First-principles data

DFT (PBEsol) predicts that MnFe2Ru [I4/mmm] has an average volume per atom of 10.9 Å³ per atom.

r2SCAN meta-GGA gives PbZn4S4Te [R3m] a formation energy of -0.72 eV/atom.